Q: What does DFT-r2SCAN give for NaLiI6O16 (P-4, no. 81)?
A: The theoretical largest gap near EF is 3.429 eV and the theoretical gap between the highest occupied and lowest unoccupied levels is 3.429 eV.

Task: estimate the PBE+D3 result for SbBN2 (R3m, no. 160).
Answer: density of states within about 0.2 eV of the Fermi energy 0.226 states/eV per atom and average vF 5.076 10⁵ m/s

Task: estimate the DFT-PBE result for the (100) surface of YTeF (P4/nmm) (8.1 Å film).
Answer: electron affinity 3.6 eV

Q: What does PBE0@PBE give for a free-standing 2D crystal of W2S3Se (P2/m, no. 10) (2 monolayers)?
A: The theoretical direct gap Eg,dir is 2.879 eV.

Task: estimate the DFT-PBE result for a neutral missing Ga atom (v_Ga) (site 1 of 2) in Ga2AlAs3 (P3m1, no. 156) (24-atom supercell).
Answer: theoretical largest gap near EF 0.480 eV and theoretical gap between the highest occupied and lowest unoccupied levels 0.000 eV

Q: What does DFT-r2SCAN give for Nb2HfO6 (P42/mnm, no. 136) (remark: doubtful: it includes the strain energy of another functional's geometry)?
A: The formation energy is -3.1 eV per atom.

Q: What does rev-vdW-DF2 give for a neutral missing C atom (v_C) (site 1 of 2) in Pb4C3Ge (P-4m2, no. 115) (32-atom simulation cell, with respect to the elemental phases) (remark: doubtful: it includes the strain energy of another functional's geometry)?
A: The formation energy E_f is -3.4 eV.

Q: What does PET-OMat-S (machine-learned potential) give for a free-standing 2D crystal of GeBiSbTe4 (R3m, no. 160) (1-layer) (remark: doubtful: it includes the strain energy of another functional's geometry)?
A: The formation energy is -0.2 eV per atom.